Calculated properties

Within PBEsol, gallium bismide [P6_3/mmc] is found to have a density of states within about 0.2 eV of the Fermi level of 0.527 states/eV per atom and an energy relative to the CsCl type structure of 10.85 meV/atom.
Within PBEsol, Zr2SeS [Imm2] is found to have a density of states within about 0.2 eV of the Fermi level of 0.103 states/eV per atom.
Within revPBE, TiTaC2 [R3m] ((0001)-plane biaxial strain: +2%) is found to have a density of states within about 0.2 eV of the Fermi level of 0.356 states/eV per atom and a mean Fermi velocity of 4.738 10⁵ m/s.
thallium gallium ditelluride [R-3m] was studied in revPBE+D3, where its density of states within about 0.2 eV of the Fermi level equals 0.336 states/eV per atom.
Within rSCAN, LaIn3 [Pm-3m] is found to have a density of states within about 0.2 eV of the Fermi level of 0.501 states/eV per atom.
Sr2Ti2As2OF2 [I4/mmm] was studied in BLYP, where its density of states within about 0.2 eV of the Fermi level equals 0.454 states/eV per atom.
Fe2Co2Ni [I4mm] was studied in LDA (remark: doubtful), where its density of states within about 0.2 eV of the Fermi level equals 1.525 states/eV per atom.
cubic titanium(II) hydride (under uniaxial strain of +2.4% in the [111] direction, other dimensions fixed) was studied in LDA, where its density of states within about 0.2 eV of the Fermi level equals 0.566 states/eV per atom, its mean Fermi velocity equals 1.836 10⁵ m/s, its energy relative to the unstrained cell equals 1.575 meV/atom and its uniaxial stress, positive in tension equals 3.515 GPa.